Calculated properties

compound & space group & functional & result \\
\hline
Ti$_{3}$VGa$_{2}$ & Cmmm & r²SCAN & small-sphere absorption in water over the 400–700 nm range 12 μm²/μm³; small-sphere absorption in water over the 700–1350 nm range 4.3 μm²/μm³ \\
Sn$_{2}$PTe & R$\bar{3}$m & r2SCAN+rVV10 & reflectance dip wavelength 490 nm; dip reflectance 69 % \\
Li$_{4}$SnGeO$_{6}$ & C2 & HSE06 & theoretical electronic band gap 5.59 eV \\
ZrPtCuZn & F-43m & r²SCAN & reflectance at 450 nm 41 %; reflectance at 550 nm 36 %; reflectance at 633 nm 40 %; reflectance at 650 nm 45 % \\
ZrP$_{2}$Se$_{6}$ & R3 & r²SCAN & band gap E$_{g}$ neglecting spin-orbit coupling (r2SCAN) 1.77 eV \\
Y$_{5}$Ni$_{2}$As & I4/mcm & r²SCAN & small-sphere absorption in water over the 400–700 nm range 20 μm²/μm³; small-sphere absorption in water over the 700–1350 nm range 6.0 μm²/μm³ \\
HfNiAl$_{2}$ & P4/mmm & r²SCAN & average partial charge on hafnium by Bader partitioning 0.60 e; average partial charge on nickel by Bader partitioning -2.02 e; average partial charge on aluminum by Bader partitioning 0.71 e \\
K$_{2}$SeCl$_{8}$ & C2/m & r2SCAN+rVV10 shifted to the HSE06 gap & direct absorption onset at α = 1 μm⁻¹ 2.87 eV; theoretical blueshift of the absorption onset from the bandgap 0.08 eV; direct absorption onset at α = 10 μm⁻¹ 2.93 eV; linear absorption coefficient (direct transitions, 589 nm) 0.00 per μm; η$_{max}$ of an ideal 0.5 μm thick solar cell (direct transitions only) 5.9 % \\
Na$_{2}$PdNpO$_{6}$ & R$\bar{3}$ & r²SCAN & V/N 12.2 A^3/atom \\
Mg$_{4}$RhGe & C2/c & r²SCAN & energy width ΔE of the hyperbolic window 0.00 eV; average imaginary part of the interband relative permittivity (800–2500 nm) 30 \\
Y$_{2}$Ni$_{4}$GeSb$_{3}$ & P$\bar{4}$m2 & r²SCAN & Im ε$_{inter}$ at ħω = 3 eV 11; Im ε$_{inter}$ at ħω = 5 eV 8.3 \\
Rb$_{2}$PbF$_{6}$ & P$\bar{3}$m1 & r2SCAN shifted to the HSE06 gap & static refractive index n(0) 1.52; high-frequency dielectric constant ε$_{∞}$ 2.31; real refractive index (589 nm) 1.53; Δn(λ → ∞) 0.025; birefringence (λ = 589 nm) 0.026; Abbe number 53 \\
Cu2NiS3 & Cc & r²SCAN & mean Cu Bader volume 12.6 Å³; mean Ni Bader volume 11.9 Å³; mean S Bader volume 21.5 Å³ \\
VFe2Pd & P4/mmm & r²SCAN & V 3d PDOS at E$_{F}$ (states/eV/V atom) 0.59; Fe 3d PDOS at E$_{F}$ (states/eV/Fe atom) 0.63; Pd 4d PDOS at E$_{F}$ (states/eV/Pd atom) 0.14 \\
Ca$_{3}$Si & Pnma & r²SCAN & C44 19.7 GPa; C55 23.0 GPa; C66 29.0 GPa \\
PdPt$_{3}$Ga$_{2}$ & Pmc2$_{1}$ & r²SCAN & Im ε$_{inter}$ at ħω = 0.5 eV 55; Im ε$_{inter}$ at ħω = 0.75 eV 42; Im ε$_{inter}$ at ħω = 1 eV 34; Im ε$_{inter}$ at ħω = 1.25 eV 37; Im ε$_{inter}$ at ħω = 1.5 eV 34; Im ε$_{inter}$ at ħω = 2 eV 21 \\